First-principles data

DFT (r2SCAN) run on amorphous indium-zinc oxide (5:1 In:Zn), Zn atom (bonded to 4 O; 2.37 Å from the defect) at interstitial H (charge -1; as a hydroxyl; nearest metals Zn at 2.4 Å, In at 2.6 Å, In at 2.9 Å, In at 3.0 Å and In at 3.0 Å) (remark: not checked against measurements; a learned potential made the glass; the structure isn't a minimum in HSE06; it may ionize in a larger cell; metals trap two of the electrons, and in HSE06 such forms are almost never as stable as charge +1; includes a lasting rearrangement of the glass; without the cell's charged background, about 0.2 eV higher per unit of positive charge; with the core hole its sign may differ) finished: initial-state Zn 1s binding-energy shift (relative to its element's mean in the defect-free film) = -0.49 eV, initial-state Zn 1s binding-energy shift (relative to the same atom without the defect) = -0.16 eV
DFT (r2SCAN) run on amorphous phase of In-Ga-Zn-O with 1:3:2 cation stoichiometry, Zn atom (bonded to 4 O and 1 H; to 4 O without the defect; 1.97 Å from the defect) at an O vacancy holding one H (charge +1; as H on metal; the missing O was bonded to 2 Ga and 1 Zn; nearest metals Ga at 1.8 Å, Zn at 2.0 Å, Ga at 2.8 Å, Zn at 3.3 Å and Ga at 3.5 Å) (remark: not checked against measurements; a learned potential made the glass; includes a lasting rearrangement of the glass; without the cell's charged background, about 0.2 eV higher per unit of positive charge; with the core hole its sign may differ) finished: initial-state Zn 1s binding-energy shift (relative to its element's mean in the defect-free film) = 0.56 eV, initial-state Zn 1s binding-energy shift (relative to the same atom without the defect) = 0.31 eV